DFT results

| compound | space group | method | remark | me* [m_0] |
|---|---|---|---|---|
| Ba2LuFeO6 | No. 225 | AM05 | not the ground state; doubtful: the gap is so narrow that the bands may be inverted | 0.65 |